When SrCd3 [P63/mmc] is calculated with r2SCAN meta-GGA, the enthalpy of formation is -0.27 eV/atom.
We ran DFT (PBE) on the La-Pd-In compound La2Pd2In [P4/mbm] and found that its enthalpy of formation is -0.84 eV/atom.
When Li2Si2O5 [P1] is calculated with r2SCAN meta-GGA, the enthalpy of formation is -2.78 eV/atom. In the lab, Li2Si2O5 (Ccc2) shows a formation enthalpy of -602.5 kcal/mol (298 K, crystalline, from the elements).
We ran r²SCAN+rVV10 on TlLuSe2 [P63/mmc] and found that its enthalpy of formation is -1.54 eV/atom.
When Sr2MnPoO6 [P21/c] is calculated with r²SCAN+U, the enthalpy of formation is -2.27 eV/atom.
When SnAgSbSe3 [P3m1] is calculated with r²SCAN+rVV10, the enthalpy of formation is -0.28 eV/atom.
When CrTcI7 (chromium technetium iodide) [P4_2/m] is calculated with r²SCAN+rVV10, the enthalpy of formation is -0.25 eV/atom.
When RbPdAuCl4 [P-1] is calculated with r2SCAN meta-GGA, the enthalpy of formation is -0.99 eV/atom.
When MgBaP2Se6 [P312] is calculated with PBE+D3, the enthalpy of formation is -0.73 eV/atom.
When NiZrO3 [P21/c] (no spin) is calculated with DFT (PBE), the enthalpy of formation is -2.22 eV/atom.
We ran r²SCAN+rVV10 on Rb2MnI4 (rubidium manganese iodide) [P2_1/m] and found that its enthalpy of formation is -1.34 eV/atom.
When BaPdCl4 (barium palladium chloride) [Pbcn] is calculated with r²SCAN+rVV10, the enthalpy of formation is -1.85 eV/atom.
We ran r2SCAN meta-GGA on PrSF [P4/nmm] and found that its enthalpy of formation is -3.37 eV/atom.
We ran r²SCAN+rVV10 on CsSbTe2 [R-3m] and found that its enthalpy of formation is -0.62 eV/atom.
When LiAu3S2 (lithium gold sulfide) [Pccm] is calculated with r²SCAN+rVV10, the enthalpy of formation is -0.42 eV/atom.
We ran r2SCAN meta-GGA on Cs2SnF6 (cesium tin fluoride) [Fm-3m] and found that its enthalpy of formation is -3.00 eV/atom.
When PtBrCl [P21/c] is calculated with HSE06+D3, the enthalpy of formation is -0.40 eV/atom.
When NaRu4O8 (sodium ruthenium oxide) [I4/m] is calculated with r2SCAN meta-GGA, the enthalpy of formation is -1.21 eV/atom.
We ran r2SCAN meta-GGA on AlPO4 [I-4] and found that its enthalpy of formation is -2.84 eV/atom. In experiments on AlPO4 (phase not stated), the formation enthalpy is -1733.8 kJ/mol (single crystal, 298 K).
We ran r²SCAN+U on CoF4 (cobalt fluoride) [I4_1md] and found that its enthalpy of formation is -1.64 eV/atom.
When D019 Co3W is calculated with r2SCAN meta-GGA, the enthalpy of formation is 0.09 eV/atom.
When the Ti-Ga compound TiGa [Cmcm] is calculated with DFT (PBEsol), the enthalpy of formation is -0.48 eV/atom.
When K2ZnPdF6 (potassium zinc palladium fluoride) [P4/mmm] is calculated with r2SCAN meta-GGA, the enthalpy of formation is -2.47 eV/atom.
We ran r2SCAN meta-GGA on Rh4FeSc2SiB2 [P4/mbm] and found that its enthalpy of formation is -0.89 eV/atom.
We ran rev-vdW-DF2 on GeBrCl [Cmc2_1] and found that its enthalpy of formation is -0.71 eV/atom.
We ran r²SCAN+rVV10 on RbRe3Br10 (rubidium rhenium bromide) [C2/m] and found that its enthalpy of formation is -0.67 eV/atom.
When SrAu2O4 (strontium gold oxide) [I4_1/a] is calculated with r²SCAN+rVV10, the enthalpy of formation is -1.29 eV/atom.
We ran r2SCAN meta-GGA on TlSb2O6 [P-31m] and found that its enthalpy of formation is -1.34 eV/atom.
We ran r²SCAN+rVV10 on Cs2Hg3Se4 [Ibam] and found that its enthalpy of formation is -0.75 eV/atom.
We ran r2SCAN meta-GGA on Li2InPb [P4/mmm] and found that its enthalpy of formation is -0.32 eV/atom.
When TiMn6Sn4As2 (titanium manganese tin arsenide) [P6/mmm] is calculated with r2SCAN meta-GGA, the enthalpy of formation is -0.16 eV/atom.
We ran r2SCAN meta-GGA on LaPdBi [F-43m] and found that its enthalpy of formation is -1.09 eV/atom.